{"compound": "Li4TiS4", "space_group": "I-42m", "method": "r2SCAN", "formation energy of the most stable exchange antisite pair [eV]": 2.20}
{"compound": "Ba₈ScZr₇O₂₄", "space_group": "Pm-3m", "method": "r2SCAN0", "formation energy from the elements [eV/atom]": -3.56}
{"compound": "thallium antimony telluride", "space_group": "R-3m", "method": "r2SCAN+rVV10", "formation energy from the elements [eV/atom]": -0.24}
{"compound": "Sr₂Au₆Ga₃", "space_group": "R-3c", "method": "RPBE", "remark": "+0.15 eV on another face", "DFT-RPBE adsorption energy of atomic hydrogen minus that of CO [eV]": 0.42}
{"compound": "(11-1) HgAu₄Ge₂S₇ surface", "space_group": "Cc", "method": "r2SCAN", "E_surf [J m-2]": 0.16}
{"compound": "As₂Se", "space_group": "P-3m1", "method": "r2SCAN+D4", "net magnetization [Bohr magnetons per atom]": 0.00}
{"compound": "(001) TiTa₃B₄ surface", "space_group": "Pmm2", "method": "PET-MAD, on structures that it relaxed and DFT didn't", "remark": "on the Ti side of (001), with the saddle 0.75 eV below the gas", "activation energy for dissociative chemisorption of H₂O(g) (ML potential energies and geometries) [eV]": 0.00}
{"compound": "CaInCrSe₄", "space_group": "Imma", "method": "HSE06", "computed band gap [eV]": 1.79}